{"formula": "NH2NH adsorbed on Ir(111) precovered with 3.9 NH per nm²", "case": "1.03 nm² cell", "xc": "rev-vdW-DF2", "remark": "the layer has a lower arrangement that the search missed; the search may have missed a lower arrangement of the layer", "d(N_ads–Ir_surf), shortest [Å]": 2.12, "N–H bond length in the adsorbate [Å]": 1.03, "N–N bond length in the adsorbate [Å]": 1.45}